Relaxed structures from a DFT study of HI adsorbed on Al-terminated θ-CuAl2(001) precovered with 19.2 H per nm²

They can include metastable forms and reference structures, such as a clean host or a free molecule. Learned potentials proposed many of the starting structures, and made any amorphous part.

A slab (Al64Cu24H29I), relaxed in rev-vdW-DF2 with the first 48 atoms held:
118
Lattice="12.0884 0 0 0 12.0884 0 0 0 25" pbc="T T F"
Al 3.979 0.957 6
Al 10.023 0.957 6
Al 0.957 2.065 6
Al 7.001 2.065 6
Al 5.088 3.979 6
Al 11.132 3.979 6
Al 2.065 5.088 6
Al 8.11 5.088 6
Al 3.979 7.001 6
Al 10.023 7.001 6
Al 0.957 8.11 6
Al 7.001 8.11 6
Al 5.088 10.023 6
Al 11.132 10.023 6
Al 2.065 11.132 6
Al 8.11 11.132 6
Cu 0 0 7.218
Cu 6.044 0 7.218
Cu 3.022 3.022 7.218
Cu 9.066 3.022 7.218
Cu 0 6.044 7.218
Cu 6.044 6.044 7.218
Cu 3.022 9.066 7.218
Cu 9.066 9.066 7.218
Al 2.065 0.957 8.435
Al 8.11 0.957 8.435
Al 5.088 2.065 8.435
Al 11.132 2.065 8.435
Al 0.957 3.979 8.435
Al 7.001 3.979 8.435
Al 3.979 5.088 8.435
Al 10.023 5.088 8.435
Al 2.065 7.001 8.435
Al 8.11 7.001 8.435
Al 5.088 8.11 8.435
Al 11.132 8.11 8.435
Al 0.957 10.023 8.435
Al 7.001 10.023 8.435
Al 3.979 11.132 8.435
Al 10.023 11.132 8.435
Cu 0 0 9.653
Cu 6.044 0 9.653
Cu 3.022 3.022 9.653
Cu 9.066 3.022 9.653
Cu 0 6.044 9.653
Cu 6.044 6.044 9.653
Cu 3.022 9.066 9.653
Cu 9.066 9.066 9.653
Al 7.013 2.062 10.841
Al 10.061 0.969 10.901
Al 5.047 4.022 10.91
Al 10.911 4.19 10.939
Al 1.872 4.922 10.917
Al 7.881 4.877 10.936
Al 4.205 7.222 10.938
Al 0.991 8.087 10.903
Al 7.041 8.109 10.888
Al 5.096 10.044 10.858
Al 11.105 10.061 10.888
Al 8.127 11.111 10.894
Al 1.177 1.835 10.953
Al 10.238 7.241 10.953
Al 1.873 10.914 10.951
Al 4.279 1.231 11.118
H 3.049 0.037 11.158
H 0.021 3.039 11.187
H 9.105 6.01 11.225
H 3.039 6.061 11.26
Cu 6.12 12.022 12.133
Cu 9.075 2.997 12.174
Cu 3.016 3.078 12.151
Cu 6.051 6.042 12.178
Cu 0.009 6.073 12.19
Cu 3.031 9.065 12.171
Cu 9.079 9.085 12.171
Cu 12.087 12.071 12.184
Al 8.064 1.073 13.245
Al 4.261 10.833 13.443
Al 1.954 1.257 13.511
Al 10.962 1.803 13.498
H 0.004 3.103 13.5
H 5.899 3.137 13.511
Al 7.273 4.201 13.508
Al 1.281 4.275 13.531
Al 4.253 4.771 13.524
Al 10.316 4.829 13.531
H 3.051 6.045 13.549
Al 7.869 7.238 13.458
Al 1.827 7.261 13.496
Al 10.898 7.863 13.547
H 5.977 9.087 13.547
Al 7.284 10.208 13.514
Al 10.318 10.859 13.5
H 3.027 12.04 13.536
H 9.056 6.001 13.558
Al 4.821 7.805 13.552
H 0.026 9.067 13.567
Al 1.235 10.297 13.554
Al 5.509 1.534 13.923
H 9.096 12.039 13.912
H 7.156 1.475 14.64
H 10.612 1.495 15.021
H 1.464 1.599 14.989
H 7.6 4.522 15.031
H 10.486 7.478 15.037
H 1.462 7.64 15.002
H 7.497 7.652 14.956
H 10.678 10.444 15.001
H 4.636 10.613 14.979
H 7.53 10.619 15.034
H 4.493 1.43 15.135
H 10.6 4.438 15.052
H 4.593 4.513 15.058
H 1.555 4.644 15.055
H 4.459 7.503 15.071
H 1.607 10.636 15.062
H 9.487 3.376 16.655
I 8.611 2.353 17.576

A slab (Al64Cu24H29I), relaxed in rev-vdW-DF2 with the first 48 atoms held:
118
Lattice="12.0884 0 0 0 12.0884 0 0 0 25" pbc="T T F"
Al 3.979 0.957 6
Al 10.023 0.957 6
Al 0.957 2.065 6
Al 7.001 2.065 6
Al 5.088 3.979 6
Al 11.132 3.979 6
Al 2.065 5.088 6
Al 8.11 5.088 6
Al 3.979 7.001 6
Al 10.023 7.001 6
Al 0.957 8.11 6
Al 7.001 8.11 6
Al 5.088 10.023 6
Al 11.132 10.023 6
Al 2.065 11.132 6
Al 8.11 11.132 6
Cu 0 0 7.218
Cu 6.044 0 7.218
Cu 3.022 3.022 7.218
Cu 9.066 3.022 7.218
Cu 0 6.044 7.218
Cu 6.044 6.044 7.218
Cu 3.022 9.066 7.218
Cu 9.066 9.066 7.218
Al 2.065 0.957 8.435
Al 8.11 0.957 8.435
Al 5.088 2.065 8.435
Al 11.132 2.065 8.435
Al 0.957 3.979 8.435
Al 7.001 3.979 8.435
Al 3.979 5.088 8.435
Al 10.023 5.088 8.435
Al 2.065 7.001 8.435
Al 8.11 7.001 8.435
Al 5.088 8.11 8.435
Al 11.132 8.11 8.435
Al 0.957 10.023 8.435
Al 7.001 10.023 8.435
Al 3.979 11.132 8.435
Al 10.023 11.132 8.435
Cu 0 0 9.653
Cu 6.044 0 9.653
Cu 3.022 3.022 9.653
Cu 9.066 3.022 9.653
Cu 0 6.044 9.653
Cu 6.044 6.044 9.653
Cu 3.022 9.066 9.653
Cu 9.066 9.066 9.653
Al 10.038 0.972 10.901
Al 7.043 2.021 10.898
Al 5.059 4.008 10.898
Al 4.19 7.213 10.938
Al 0.986 8.081 10.897
Al 7.029 8.114 10.875
Al 5.087 10.056 10.886
Al 11.088 10.065 10.897
Al 8.089 11.112 10.896
Al 4.221 1.166 10.952
Al 1.167 1.83 10.952
Al 10.896 4.19 10.954
Al 1.862 4.884 10.952
Al 7.871 4.864 10.952
Al 10.232 7.243 10.951
Al 1.842 10.893 10.953
H 2.993 0.024 11.201
H 0.023 3.045 11.182
H 3.022 6.047 11.248
H 9.088 6.018 11.202
Cu 3.045 3.02 12.19
Cu 9.045 2.991 12.18
Cu 6.041 6.047 12.174
Cu 12.084 6.068 12.19
Cu 3.025 9.066 12.176
Cu 9.057 9.096 12.161
Cu 6.072 12.08 12.165
Cu 12.055 12.068 12.18
Al 7.844 7.267 13.448
H 3.019 0 13.531
Al 1.805 1.213 13.532
Al 7.852 1.204 13.507
Al 4.837 1.803 13.549
Al 10.854 1.793 13.5
H 0.009 3.015 13.491
Al 1.22 4.249 13.541
Al 7.255 4.231 13.547
Al 4.239 4.829 13.498
Al 10.274 4.832 13.533
H 3.012 6.038 13.547
H 9.062 6.045 13.546
Al 1.801 7.266 13.5
Al 4.816 7.845 13.544
Al 10.867 7.865 13.547
Al 1.206 10.282 13.549
Al 7.259 10.286 13.5
Al 4.239 10.871 13.47
Al 10.264 10.878 13.504
H 9.077 0.015 13.646
H 6.029 3.034 13.576
H 0.019 9.048 13.576
H 6.054 9.043 13.566
H 4.471 1.405 15.045
H 10.54 1.471 15.028
H 1.423 1.581 15.031
H 7.444 1.584 15.002
H 10.664 4.429 15.021
H 4.619 4.484 15.008
H 7.641 4.604 15.045
H 10.476 7.497 15.045
H 1.462 7.638 15.013
H 7.518 7.612 14.979
H 4.61 10.52 14.981
H 10.65 10.462 14.996
H 7.616 10.62 15.017
H 1.589 10.664 15.045
H 1.578 4.598 15.05
H 4.464 7.47 15.05
H 8.186 6.924 16.575
I 8.919 6.171 17.83

A slab (Al64Cu24H29I), relaxed in rev-vdW-DF2 with the first 48 atoms held:
118
Lattice="12.0884 0 0 0 12.0884 0 0 0 25" pbc="T T F"
Al 3.979 0.957 6
Al 10.023 0.957 6
Al 0.957 2.065 6
Al 7.001 2.065 6
Al 5.088 3.979 6
Al 11.132 3.979 6
Al 2.065 5.088 6
Al 8.11 5.088 6
Al 3.979 7.001 6
Al 10.023 7.001 6
Al 0.957 8.11 6
Al 7.001 8.11 6
Al 5.088 10.023 6
Al 11.132 10.023 6
Al 2.065 11.132 6
Al 8.11 11.132 6
Cu 0 0 7.218
Cu 6.044 0 7.218
Cu 3.022 3.022 7.218
Cu 9.066 3.022 7.218
Cu 0 6.044 7.218
Cu 6.044 6.044 7.218
Cu 3.022 9.066 7.218
Cu 9.066 9.066 7.218
Al 2.065 0.957 8.435
Al 8.11 0.957 8.435
Al 5.088 2.065 8.435
Al 11.132 2.065 8.435
Al 0.957 3.979 8.435
Al 7.001 3.979 8.435
Al 3.979 5.088 8.435
Al 10.023 5.088 8.435
Al 2.065 7.001 8.435
Al 8.11 7.001 8.435
Al 5.088 8.11 8.435
Al 11.132 8.11 8.435
Al 0.957 10.023 8.435
Al 7.001 10.023 8.435
Al 3.979 11.132 8.435
Al 10.023 11.132 8.435
Cu 0 0 9.653
Cu 6.044 0 9.653
Cu 3.022 3.022 9.653
Cu 9.066 3.022 9.653
Cu 0 6.044 9.653
Cu 6.044 6.044 9.653
Cu 3.022 9.066 9.653
Cu 9.066 9.066 9.653
Al 0.872 8.206 10.739
Al 5.167 10.023 10.837
Al 10.033 0.966 10.907
Al 4.234 1.203 10.938
Al 1.174 1.839 10.927
Al 7.056 2.027 10.893
Al 5.089 3.973 10.873
Al 10.934 4.154 10.918
Al 1.92 4.913 10.91
Al 7.922 4.857 10.93
Al 7.08 8.096 10.909
Al 11.044 10.109 10.924
Al 1.841 10.947 10.929
Al 8.106 11.119 10.899
Al 10.235 7.25 10.96
Al 4.343 7.343 11.017
H 0.053 3.042 11.248
H 9.104 6.026 11.248
H 3.019 0.048 11.334
H 3.058 6.163 11.462
Cu 3.018 9.152 12.135
Cu 6.092 0.013 12.15
Cu 12.048 -0.001 12.199
Cu 9.071 2.987 12.179
Cu 3.06 3.065 12.221
Cu 6.137 5.956 12.153
Cu 0.013 6.056 12.159
Cu 9.054 9.088 12.197
H 4.912 6.625 12.914
Al 2.1 7.057 12.876
Al 4.093 11.166 13.144
Al 7.861 1.196 13.499
Al 1.717 1.326 13.529
Al 10.834 1.804 13.508
Al 4.87 1.858 13.545
H 0.086 2.943 13.5
Al 4.247 4.845 13.519
Al 10.294 4.837 13.497
Al 7.849 7.24 13.503
Al 10.905 7.861 13.537
Al 7.189 10.243 13.463
Al 1.131 10.294 13.535
Al 10.242 10.88 13.503
H 6.094 3.031 13.603
Al 7.331 4.213 13.56
Al 1.192 4.286 13.555
H 9.117 6.066 13.558
H 0.164 8.899 13.649
H 6.013 8.918 13.57
H 2.884 0.045 13.732
H 9.064 12.079 13.724
H 2.987 6.046 13.886
Al 4.414 8.748 14.131
H 4.469 10.419 14.66
H 4.522 1.391 15.029
H 10.554 1.492 15.046
H 7.458 1.574 14.997
H 10.733 4.411 14.969
H 4.777 4.638 15.007
H 10.574 7.458 15.044
H 7.494 7.556 15.023
H 10.723 10.425 14.962
H 1.647 10.489 15.035
H 7.445 10.592 15
H 1.445 1.582 15.084
H 1.532 4.569 15.082
H 7.726 4.582 15.058
H 4.212 7.798 15.379
H 2.275 2.279 16.602
I 3.09 2.942 17.858

A slab (Al64Cu24H29I), relaxed in rev-vdW-DF2 with the first 48 atoms held:
118
Lattice="12.0884 0 0 0 12.0884 0 0 0 25" pbc="T T F"
Al 3.979 0.957 6
Al 10.023 0.957 6
Al 0.957 2.065 6
Al 7.001 2.065 6
Al 5.088 3.979 6
Al 11.132 3.979 6
Al 2.065 5.088 6
Al 8.11 5.088 6
Al 3.979 7.001 6
Al 10.023 7.001 6
Al 0.957 8.11 6
Al 7.001 8.11 6
Al 5.088 10.023 6
Al 11.132 10.023 6
Al 2.065 11.132 6
Al 8.11 11.132 6
Cu 0 0 7.218
Cu 6.044 0 7.218
Cu 3.022 3.022 7.218
Cu 9.066 3.022 7.218
Cu 0 6.044 7.218
Cu 6.044 6.044 7.218
Cu 3.022 9.066 7.218
Cu 9.066 9.066 7.218
Al 2.065 0.957 8.435
Al 8.11 0.957 8.435
Al 5.088 2.065 8.435
Al 11.132 2.065 8.435
Al 0.957 3.979 8.435
Al 7.001 3.979 8.435
Al 3.979 5.088 8.435
Al 10.023 5.088 8.435
Al 2.065 7.001 8.435
Al 8.11 7.001 8.435
Al 5.088 8.11 8.435
Al 11.132 8.11 8.435
Al 0.957 10.023 8.435
Al 7.001 10.023 8.435
Al 3.979 11.132 8.435
Al 10.023 11.132 8.435
Cu 0 0 9.653
Cu 6.044 0 9.653
Cu 3.022 3.022 9.653
Cu 9.066 3.022 9.653
Cu 0 6.044 9.653
Cu 6.044 6.044 9.653
Cu 3.022 9.066 9.653
Cu 9.066 9.066 9.653
Al 10.037 0.972 10.9
Al 1.163 1.835 10.942
Al 7.043 2.021 10.898
Al 5.059 4.008 10.898
Al 1.864 4.887 10.948
Al 4.192 7.215 10.94
Al 0.986 8.081 10.897
Al 7.033 8.111 10.884
Al 5.087 10.056 10.886
Al 11.088 10.065 10.897
Al 8.089 11.112 10.896
Al 4.22 1.165 10.95
Al 10.895 4.19 10.953
Al 7.871 4.864 10.954
Al 10.231 7.243 10.952
Al 1.841 10.893 10.952
H 2.992 0.024 11.2
H 0.02 3.046 11.19
H 3.023 6.049 11.246
H 9.089 6.016 11.2
Cu 3.044 3.02 12.189
Cu 9.044 2.991 12.181
Cu 6.043 6.048 12.175
Cu 12.085 6.069 12.189
Cu 3.024 9.067 12.177
Cu 9.057 9.095 12.163
Cu 6.072 12.08 12.163
Cu 12.055 12.069 12.178
Al 1.803 1.213 13.515
Al 7.848 1.201 13.508
Al 4.836 1.806 13.545
Al 10.85 1.791 13.498
H 0.015 3.008 13.499
Al 1.218 4.254 13.531
Al 4.237 4.831 13.495
Al 10.274 4.831 13.532
H 3.008 6.035 13.545
H 9.065 6.045 13.531
Al 1.803 7.268 13.501
Al 7.845 7.266 13.472
Al 4.819 7.845 13.547
Al 10.868 7.865 13.548
Al 1.207 10.285 13.55
Al 7.259 10.283 13.5
Al 4.241 10.874 13.473
Al 10.263 10.878 13.503
H 3.011 12.083 13.527
H 9.089 0.027 13.643
H 6.038 3.026 13.577
Al 7.252 4.233 13.551
H 0.019 9.049 13.578
H 6.039 9.059 13.568
H 4.472 1.387 15.036
H 10.556 1.474 15.032
H 1.44 1.565 15.029
H 7.448 1.581 15.005
H 10.657 4.441 15.026
H 4.628 4.479 15
H 1.577 4.595 15.042
H 7.644 4.611 15.047
H 4.448 7.468 15.048
H 10.473 7.493 15.044
H 1.461 7.634 15.014
H 7.506 7.626 14.988
H 4.6 10.528 14.987
H 10.652 10.468 14.996
H 7.618 10.64 15.011
H 1.584 10.667 15.048
H 2.255 2.26 16.62
I 3.021 2.995 17.864

A slab (Al64Cu24H28), relaxed in rev-vdW-DF2 with the first 48 atoms held:
116
Lattice="12.0884 0 0 0 12.0884 0 0 0 25" pbc="T T F"
Al 3.979 0.957 6
Al 10.023 0.957 6
Al 0.957 2.065 6
Al 7.001 2.065 6
Al 5.088 3.979 6
Al 11.132 3.979 6
Al 2.065 5.088 6
Al 8.11 5.088 6
Al 3.979 7.001 6
Al 10.023 7.001 6
Al 0.957 8.11 6
Al 7.001 8.11 6
Al 5.088 10.023 6
Al 11.132 10.023 6
Al 2.065 11.132 6
Al 8.11 11.132 6
Cu 0 0 7.218
Cu 6.044 0 7.218
Cu 3.022 3.022 7.218
Cu 9.066 3.022 7.218
Cu 0 6.044 7.218
Cu 6.044 6.044 7.218
Cu 3.022 9.066 7.218
Cu 9.066 9.066 7.218
Al 2.065 0.957 8.435
Al 8.11 0.957 8.435
Al 5.088 2.065 8.435
Al 11.132 2.065 8.435
Al 0.957 3.979 8.435
Al 7.001 3.979 8.435
Al 3.979 5.088 8.435
Al 10.023 5.088 8.435
Al 2.065 7.001 8.435
Al 8.11 7.001 8.435
Al 5.088 8.11 8.435
Al 11.132 8.11 8.435
Al 0.957 10.023 8.435
Al 7.001 10.023 8.435
Al 3.979 11.132 8.435
Al 10.023 11.132 8.435
Cu 0 0 9.653
Cu 6.044 0 9.653
Cu 3.022 3.022 9.653
Cu 9.066 3.022 9.653
Cu 0 6.044 9.653
Cu 6.044 6.044 9.653
Cu 3.022 9.066 9.653
Cu 9.066 9.066 9.653
Al 7.011 2.063 10.839
Al 10.063 0.971 10.904
Al 5.046 4.022 10.91
Al 10.911 4.191 10.942
Al 1.873 4.922 10.917
Al 7.88 4.875 10.938
Al 4.206 7.222 10.939
Al 0.991 8.087 10.902
Al 7.041 8.108 10.888
Al 5.096 10.044 10.859
Al 11.105 10.062 10.887
Al 8.128 11.111 10.892
Al 1.177 1.835 10.953
Al 10.237 7.24 10.952
Al 1.87 10.914 10.952
Al 4.277 1.23 11.114
H 3.047 0.036 11.159
H 0.02 3.038 11.184
H 9.102 6.009 11.228
H 3.041 6.061 11.259
Cu 6.119 12.023 12.132
Cu 9.075 2.998 12.172
Cu 3.016 3.077 12.151
Cu 6.052 6.04 12.181
Cu 0.01 6.074 12.187
Cu 3.03 9.065 12.171
Cu 9.079 9.084 12.169
Cu 12.084 12.073 12.188
Al 8.06 1.075 13.241
Al 4.259 10.833 13.442
Al 1.949 1.255 13.51
Al 10.95 1.806 13.515
H 0.013 3.086 13.497
H 5.901 3.138 13.504
Al 7.278 4.2 13.516
Al 1.276 4.273 13.53
Al 4.252 4.769 13.524
Al 10.318 4.833 13.533
H 3.055 6.047 13.548
Al 7.87 7.24 13.457
Al 1.828 7.26 13.495
Al 10.901 7.863 13.544
H 5.975 9.088 13.546
Al 7.284 10.208 13.51
Al 10.317 10.855 13.496
H 3.029 12.044 13.535
H 9.045 5.993 13.565
Al 4.821 7.804 13.553
H 0.023 9.071 13.572
Al 1.236 10.296 13.554
Al 5.501 1.537 13.914
H 9.092 12.035 13.896
H 7.158 1.479 14.642
H 10.575 1.514 15.037
H 1.466 1.595 14.991
H 10.644 4.442 15.038
H 7.609 4.468 15.05
H 1.566 4.644 15.05
H 10.481 7.477 15.031
H 1.462 7.64 15
H 7.495 7.655 14.953
H 10.67 10.448 15.001
H 4.635 10.614 14.978
H 7.529 10.62 15.03
H 4.498 1.434 15.137
H 4.594 4.511 15.057
H 4.46 7.504 15.072
H 1.608 10.639 15.062
